compound & case & method & remark & result \\
\hline
O-site N dopant in amorphous InGaZnO (In/Ga/Zn = 5/1/3) & site-averaged value & DFT-HSE06 & a learned potential made the glass; not checked against measurements, and a related check on crystals missed; a single hole may be bound too weakly & correlation energy U including structural relaxation -0.03 eV \\
Al vacancy close to the Si$_{3}$N$_{4}$/Al$_{0.25}$Ga$_{0.75}$N interface for the two polar orientations of Al$_{0.25}$Ga$_{0.75}$N & IF 1, metal-face (0001) Al$_{0.25}$Ga$_{0.75}$N against Si$_{3}$N$_{4}$, depth 3.2 Å in Al$_{0.25}$Ga$_{0.75}$N, NN: 4 N & TASK & one site in one model; a nearby site is lower; a lower state of another sort isn't counted; the defect moves or rebonds away from this site; the same calculation in HSE06 missed its lab check & Hubbard U of the defect level, U_eff, with q = -2 as the middle charge state 0.44 eV \\
near-interfacial B_i defect in an a-SiO$_{2}$/a-InGaZnO$_{4}$ stack & amorphous SiO$_{2}$ layer, 0.6 Å away from interface 2, bonded to 3 oxygen atom(s) when the charge is +3 and 3 when it is +1 & TASK & one site in one model; includes a wider rearrangement of the stack; the defect moves or rebonds away from this site; not converged with the cell's size; an unsure charge correction; the same calculation in HSE06 missed its lab check & Hubbard U of the defect level, U_eff, with q = +2 as the middle charge state -2.87 eV \\
N on O's site near the interface of monoclinic HfO2(001) on amorphous SiO2 & 0.5 Å into the monoclinic HfO2 from interface 2, at a site bonded to 2 Hf + 1 Si & DFT-HSE06 & one site in one model; involves a charge at which the stack's own anions bond to each other; this method missed its lab check & Hubbard U of the defect level, U_eff, with q = +1 as the middle charge state 0.10 eV; Hubbard U of the defect level, U_eff, with q = 0 as the middle charge state 1.10 eV \\
N vacancy close to the SiO$_{2}$/Al$_{0.25}$Ga$_{0.75}$N interface for the two polar orientations of Al$_{0.25}$Ga$_{0.75}$N & 3.9 Å into the Al0.25Ga0.75N from interface 1, the metal face, (0001), of Al0.25Ga0.75N against SiO2, at a site bonded to 2 Al + 2 Ga & DFT-r2SCAN & one site in one model; includes a wider rearrangement of the stack; the same calculation in HSE06 missed its lab check & Hubbard U of the defect level, U_eff, with q = +1 as the middle charge state 2.52 eV; Hubbard U of the defect level, U_eff, with q = 0 as the middle charge state 0.29 eV; Hubbard U of the defect level, U_eff, with q = -1 as the middle charge state 0.63 eV \\
C interstitial near the Al$_{2}$O$_{3}$/4H-SiC(0001) interface & interface 2, 4H-SiC(000-1) (C face) against a-Al$_{2}$O$_{3}$, site 4.0 Å into the Al$_{2}$O$_{3}$, nearest neighbours 1 Al + 2 O for charge +2 and 5 Al for charge -4 & HISS & one site in one model; includes a wider rearrangement of the stack; not converged with the cell's size; the same calculation in HSE06 missed its lab check & Hubbard U of the defect level, U_eff, with q = +1 as the middle charge state -0.47 eV \\
O interstitial near the Ge(001) interface with Al$_{2}$O$_{3}$ & 1.5 Å into the Ge from interface 2, the lower (001) face of Ge against Al2O3, bonded to 2 Ge at charge 0, bonded to 1 Al + 2 Ge at charge -2 & HISS & one site in one model; not converged with the cell's size; the same calculation in HSE06 missed its lab check & Hubbard U of the defect level, U_eff, with q = -1 as the middle charge state -0.76 eV \\
Ga_As centre near the interface of Al$_{2}$O$_{3}$-capped In$_{0.5}$Ga$_{0.5}$As(110) & distance into In$_{0.5}$Ga$_{0.5}$As from interface 2 of 9.1 Å, interface 2 being the lower (110) face of In$_{0.5}$Ga$_{0.5}$As against Al$_{2}$O$_{3}$, neighbours 2 Ga + 2 In & DFT-r2SCAN & one site in one model; the same calculation in HSE06 missed its lab check & Hubbard U of the defect level, U_eff, with q = 0 as the middle charge state 0.37 eV; Hubbard U of the defect level, U_eff, with q = -1 as the middle charge state 0.23 eV \\
interstitial H near SiO$_{2}$ on Si-strained Si$_{0.5}$Ge$_{0.5}$(001) & amorphous SiO$_{2}$ layer, 0.4 Å away from interface 2, bonded to 1 silicon atom(s) when the charge is +1 and 1 when it is -1 & HISS & one site in one model; includes a wider rearrangement of the stack; its rebonding leaves an atom further out short of a bond; its depth differs with its charge; the same calculation in HSE06 missed its lab check & Hubbard U of the defect level, U_eff, with q = 0 as the middle charge state 0.17 eV \\
carbon at an interstitial site near the interface of nitrided SiO$_{2}$ with the polar basal faces of 4H-SiC & 5.6 Å into the amorphous SiO2 from interface 2, the C face, (000-1), of 4H-SiC against nitrided SiO2, bonded to 2 O + 1 Si at charge +2, bonded to 1 O + 2 Si at charge -2 & TASK & one site in one model; includes a wider rearrangement of the stack; its rebonding leaves an atom further out short of a bond; involves a charge that breaks a bond of the interface's own; the defect moves or rebonds away from this site; not converged with the cell's size; the same calculation in HSE06 missed its lab check & Hubbard U of the defect level, U_eff, with q = 0 as the middle charge state 1.76 eV; Hubbard U of the defect level, U_eff, with q = -1 as the middle charge state 1.99 eV \\
S-on-O substitution near the interface between an amorphous HfO$_{2}$ overlayer and a MoS$_{2}$ monolayer & distance to interface 1 = 1.2 Å, in a-HfO$_{2}$, Hf coordination number 3 & TASK & one site in one model; includes a wider rearrangement of the stack; not converged with the cell's size; the same calculation in HSE06 missed its lab check & Hubbard U of the defect level, U_eff, with q = +5 as the middle charge state 0.10 eV; Hubbard U of the defect level, U_eff, with q = +4 as the middle charge state 1.56 eV; Hubbard U of the defect level, U_eff, with q = +3 as the middle charge state -1.71 eV; Hubbard U of the defect level, U_eff, with q = +2 as the middle charge state 0.74 eV \\
a Si vacancy near the interface of HfO2/SiO2 on Si(110) & 6.5 Å into the Si from interface 1, the upper (110) face of Si against SiO2, at a site bonded to 4 Si & HISS & one site in one model; a nearby site is lower; a lower state of another sort isn't counted; a broken-symmetry spin state; the same calculation in HSE06 missed its lab check & Hubbard U of the defect level, U_eff, with q = +1 as the middle charge state 0.39 eV; Hubbard U of the defect level, U_eff, with q = 0 as the middle charge state 0.81 eV; Hubbard U of the defect level, U_eff, with q = -1 as the middle charge state 0.29 eV \\
silicon vacancy (V_Si) in the vicinity of the Si(001)-Si$_{4}$O$_{5}$N$_{2}$ interface & 3.4 Å into the Si from interface 1, at a site bonded to 4 Si & HISS & one site in one model; a nearby site is lower; a lower state of another sort isn't counted; not converged with the cell's size; a broken-symmetry spin state; the same calculation in HSE06 missed its lab check & Hubbard U of the defect level, U_eff, with q = -1 as the middle charge state 0.42 eV \\
a Si vacancy near the interface of HfO2/SiO2 on Si0.75Ge0.25(001) strained to Si & 3.1 Å into the Si0.75Ge0.25 from interface 4, the lower (001) face of Si0.75Ge0.25 against SiO2, at a site bonded to 2 Ge + 2 Si & HISS & one site in one model; a nearby site is lower; a lower state of another sort isn't counted; not converged with the cell's size; the same calculation in HSE06 missed its lab check & Hubbard U of the defect level, U_eff, with q = 0 as the middle charge state 0.29 eV; Hubbard U of the defect level, U_eff, with q = -1 as the middle charge state 0.52 eV \\
interstitial O near the interface of amorphous HfO2 on amorphous InGa3Zn2O8 & 3.1 Å into the amorphous HfO2 from interface 1, bonded to 1 Hf + 2 O at charge +2, bonded to 4 Hf at charge -2 & DFT-HSE06 & one site in one model; the defect moves or rebonds away from this site; its depth differs with its charge; this method missed its lab check & Hubbard U of the defect level, U_eff, with q = +1 as the middle charge state 0.27 eV \\
an O vacancy near the interface of amorphous SiO2 on β-Ga2O3(010) & 5.8 Å into the amorphous SiO2 from interface 1, at a site bonded to 2 Si & DFT-r2SCAN & one site in one model; includes a wider rearrangement of the stack; not converged with the cell's size; the same calculation in HSE06 missed its lab check & Hubbard U of the defect level, U_eff, with q = +1 as the middle charge state -1.37 eV \\